- orthorhombic Ti₃NbSi₂ (Cmmm, #65): MS1 density of states within about 0.2 eV of the Fermi energy 0.733 states/eV per atom
- cubic NbMo₃ (Fm-3m, #225): GGA-PBEsol density of states within about 0.2 eV of the Fermi energy 0.528 states/eV per atom, Fermi velocity averaged over the Fermi surface 6.824 10⁵ m/s, shear modulus (VRH average) 111.7 GPa, E_Hill 292.8 GPa, c11 461.7 GPa, c12 154.4 GPa
- hexagonal SrAg₅ (P6/mmm, #191), +1.5% biaxial strain parallel to (11-20): HSE density of states within about 0.2 eV of the Fermi energy 0.324 states/eV per atom, energy relative to the unstrained structure 2.358 meV/atom, average of the two in-plane principal stresses (tension taken as positive) 1.101 GPa
- BaIr2As2 (I4/mmm): rev-vdW-DF2 density of states within about 0.2 eV of the Fermi energy 0.539 states/eV per atom, shear modulus (VRH average) 40.40 GPa, E_Hill 105.5 GPa, c11 181.4 GPa, c12 79.38 GPa, c13 59.18 GPa